{"formula": "triclinic Al₃₁NiO₄₈", "sg": "#1", "xc": "hybrid DFT (HSE06)", "calculated bandgap [eV]": 2.35}
{"formula": "rhombohedral MoNb₃Se₈", "sg": "#160", "xc": "r²SCAN+rVV10", "maximum local moment m_max [μB]": 0.59, "spontaneous magnetization [T]": 0.00, "E(lowest non-FM order) − E(FM) [meV per magnetic atom]": -16}
{"formula": "orthorhombic LiN₂V", "sg": "#33", "xc": "DFT (r2SCAN)", "shallow-donor binding energy in the hydrogenic effective-mass approximation [meV]": 62.1, "hydrogenic donor radius [Å]": 5.3, "static dielectric constant for point-charge screening": 21.3}
{"formula": "trigonal BiInTe", "sg": "#164", "xc": "DFT (r2SCAN)", "density [g/cc]": 6.55, "energy above the convex hull of competing phases [meV atom⁻¹]": 27, "E_coh [eV per atom]": 2.61, "DOS at the Fermi level [per eV per atom]": 0.01}
{"formula": "orthorhombic CoLaNi₄(110)", "sg": "#65", "xc": "DFT (r2SCAN)", "r²SCAN ΔE_ads(C) [eV]": 1.518, "adsorption energy of CH₃ calculated with the r²SCAN functional [eV]": -0.24, "atomic carbon adsorption energy minus CH₃ adsorption energy from the r²SCAN meta-GGA [eV]": 1.76}
{"formula": "CdI2-type titanium(IV) telluride", "xc": "DFT (r2SCAN)", "formation energy per atom [eV per atom]": -0.83, "measured": "formation enthalpy = -50.9 kcal/mol"}
{"formula": "MgTa2O6", "sg": "P42/mnm", "xc": "DFT (r2SCAN)", "self-trapping energy for holes [eV]": 0.43, "self-trapped hole level depth [eV]": 1.83}
{"formula": "orthorhombic CuSi", "sg": "#71", "xc": "DFT (PBEsol)", "atomic volume [Å³ per atom]": 13.7}